First-principles data

crystal  case  method  remark  log10(k_forward [s⁻¹]), ZPE included, at 125 °C  log10(k_forward [s⁻¹]), ZPE included, at 400 °C  log10(k_reverse [s⁻¹]) at 125 °C, incl. ZPE  log10(k_reverse [s⁻¹]) at 400 °C, incl. ZPE
a regular Si-N bond near the interface of nitrided SiO2 on Si(001)  1.5 Å into the amorphous SiO2 from interface 1, total charge 0, reaction: Si-N + HF → Si-F + H-N  RPBE + transition-state theory with a kT/h prefactor  one path at one site in one model; may include a change elsewhere in the stack; not checked against measurements  5.6  8.8  -1.0  4.9
a C dangling bond (backed by three Si) near the interface of SiO2 on the polar faces of 4H-SiC (model 2)  0.8 Å into the 4H-SiC from interface 2, the C face, (000-1), of 4H-SiC against SiO2, total charge 0, reaction: C• + H2 → C-H + H  r²SCAN+rVV10 + transition-state theory with a kT/h prefactor  one path at one site in one model; the same calculation in HSE06 missed its lab check  8.8  10.7  9.4  11.0